Computed values

DFT (LDA) run on tetragonal InFe₂Zr (space group No. 123) finished: atomic volume = 14.3 Å³/atom
DFT (r2SCAN) run on InAlN2 (space group Pmc21) finished: atomic volume = 12.8 Å³/atom